Compound & Space group & Case & Method & Remark & Result & experiment \\
\hline
Mn2CrSn & F-43m, #216 & - & PET-OMat-S (machine-learned potential) & - & bulk modulus K 76 GPa & - \\
Na2YAgIBr5 & P1, #1 & - & HSE & - & ΔHf -1.63 eV atom⁻¹ & - \\
BaRh3B2 & P6/mmm, #191 & under biaxial strain of -2% in the (0001) plane & GGA-PBEsol & - & DOS within ~0.2 eV of EF 0.409 states/eV per atom; total energy per atom referenced to zero strain 14.09 meV atom⁻¹; mean biaxial stress (tension positive) -8.020 GPa & - \\
TiIn3N4 & Pm & - & GFN1-xTB (tight binding) & - & Voigt–Reuss–Hill shear modulus 29.66 GPa; polycrystalline Young's modulus (Hill) 80.00 GPa; νH 0.348; polycrystalline P-wave velocity 4.503 km/s; transverse wave speed cT in a polycrystalline solid 2.172 km/s; elastic Debye temperature θD 296.0 K & - \\
NaH2N & P-42_1m, #113 & - & RPA@r2SCAN & - & ΔHf -0.35 eV atom⁻¹ & NaH2N (Fddd): formation enthalpy -123.8 kJ/mol (298.15 K) \\
ScNbMoGa & P4mm, #99 & under biaxial strain of +1% in the (110) plane & HSE & - & average volume per atom 17.7 Å³ per atom & - \\
ZnInPS & R3m, #160 & - & mBJ & - & calculated minimum direct energy gap 2.040 eV & - \\
Au3Ag2In & P-6m2, #187 & shear strain of +1.5% between the [11-20] and [0001] directions & r²SCAN & without LO-TO splitting & top zone-centre optical mode 159 cm^-1 & - \\
Ta2PtPd & Cmmm, #65 & +1.5% biaxial strain parallel to (001), zero out-of-plane strain & HSEsol & - & calculated energy band gap 0.00 eV & - \\
Y2Sc2Ge2N & I4/mmm, #139 & - & PET-OMat-S (machine-learned potential) & - & softest optical mode frequency at q = 0 (negative if unstable) 98.94 cm^-1 & - \\
Ti2CuAl3 & P3m1, #156 & - & PET-OMat-S (machine-learned potential) & - & Voigt–Reuss–Hill shear modulus 44.84 GPa; polycrystalline Young's modulus (Hill) 116.5 GPa; elastic modulus C11 141.3 GPa; elastic modulus C12 74.22 GPa; elastic modulus C13 54.80 GPa; elastic modulus C33 227.7 GPa & - \\
Hf2Sn2Se5S3 & Cm, #8 & - & r2SCAN+D3(BJ) & - & average volume per atom 24.9 Å³ per atom & - \\